First-principles data

We ran SevenNet-0 (machine-learned potential) on a neutral vacant boron site (site 3 of 4) in ordered W₀.₅Mo₀.₅B₂ in R3m (supercell size: 24 atoms, reference: pure elements) and found that its formation energy E_f is 0.44 eV.
When a neutral Pb-on-Sn antisite in BaPbSn2O6 in Amm2 (30-atom cell, from the pure elements) is calculated with rev-vdW-DF2 (remark: doubtful: it includes the strain energy of another functional's geometry), the formation energy E_f is 2.23 eV.
When a neutral copper interstitial defect in ordered Sn₀.₁₂₅Si₀.₈₇₅ in Cmm2 (24-atom supercell, Sn-rich conditions) is calculated with GGA-PBEsol, the formation energy E_f is 1.03 eV.
When a neutral Si vacancy in Si2GeSn in P-4m2 (under +2.4% of biaxial strain in the (001) plane, 32-atom cell, from the pure elements) is calculated with GGA-PBE, the formation energy E_f is 1.76 eV.
We ran LAK on a neutral vacant carbon site in Ti₂NbCN₂ in P3m1 (supercell size: 24 atoms, reference: pure elements) (remark: doubtful: it includes the strain energy of another functional's geometry) and found that its formation energy E_f is 0.94 eV.
When a neutral Sc-on-Y antisite in Sc2YN3 in P-3m1 (24-atom cell, from the pure elements) is calculated with GGA-PBEsol, the formation energy E_f is -0.43 eV.
When a neutral Sb interstitial in GeSb2SeTe3 in R3m (28-atom cell, from the pure elements) is calculated with GGA-PBE, the formation energy E_f is 1.33 eV.
We ran DFT-LDA on a neutral sulfur interstitial in ordered CdS₀.₅Se₀.₅ in Cm (supercell size: 36 atoms, reference: pure elements) (remark: doubtful: it includes the strain energy of another functional's geometry) and found that its formation energy E_f is 0.67 eV.